Calculated properties

At the ωB97M-V/SMD//B3LYP-D4 level, the first intermediate in the aqueous oxidation of the Al-As bond of Al(OH)2(H2O)-AsH2 (a cluster model of AlAs) by H2O2 (3 further explicit waters, etchant at 1 mol/L, multistep oxidation; at this point: with the bond whole and a new group other than water on the metal) shows a WBI(Al–As_leaving) of 0.78, an IAO charge on the central Al atom of 1.26 e and a leaving-arsenic IAO charge of -0.34 e.

At the G0W0@ωB97X-D3(BJ)//ωB97X-D3(BJ) level, gaseous Ni(allyl)(hfac) (name: (allyl)(hexafluoroacetylacetonato)nickel) (remark: not checked against measurements) shows a vertical ionization energy from occupied level 37 (counted from the HOMO, degenerate levels as one) of 38.2 eV and a vertical ionization energy from occupied level 38 (counted from the HOMO, degenerate levels as one) of 41.0 eV.